First-principles data

According to ωB97M-V/C-PCM//B3LYP-D4, the wet-etch step in which HF in water breaks the Sn-O bond of the SnO₂ cluster model Sn(OH)₃-OSn(OH)₃ (microsolvated by 2 extra waters, 1 mol/L etchant, metal binds the entering ligand first) (remark: this method missed its lab check; the change with temperature is unreliable; the metal has fewer neighbors than in many solids, so may react far more easily than its film; the metal may hold too few waters; ωB97M-V's barriers on metals are below measured ones; forms with a further bridge, which can be much lower, were left out) has a per-bond log10 TST rate (rate in s⁻¹) for 1 M etchant at T = 80 °C of 5.8.
At the ωB97M-V/SMD//B3LYP-D4 level, the second transition state in the aqueous cleavage of the B-O bond of BF2-OSi(OH)3 (a cluster model of borosilicate glass) by HF with H3O⁺ (3 further explicit waters, etchant at 1 mol/L, its parts already together, associative path; at this point: H transfer) shows a Wiberg bond order between the central B and the leaving O of 0.67, a partial charge on the central B from IAO population analysis of 1.08 e and a partial charge on the leaving oxygen from intrinsic atomic orbital analysis of -0.83 e.
At the RPBE level, Ir(111) with 1/4 ML of substitutional Zr in the topmost layer (remark: the added element's arrangement is assumed) shows a work function Φ of 4.52 eV.
At the HSE06 on r²SCAN+rVV10 geometries level, monoclinic (P21/c) Hf0.5Zr0.5O2 with Mg on 3.12% of the cation sites and compensating vacancies on 1.56% of the O sites (clamped to the polar phase's (001) plane at -3% biaxial strain, in its own lowest orientation, one quasi-random Zr16Hf15MgO63 cell) (remark: not checked against measurements) shows a calculated energy gap (counting any defect levels) of 5.37 eV.